| crystal | space group | theory | calculated smallest direct gap [eV] |
|---|---|---|---|
| ilmenite-type ZnGeO3 | - | r²SCAN-L | 2.913 |
| lithium gallium carbide (LiGaC) | F-43m, No. 216 | LC-ωPBE | 7.892 |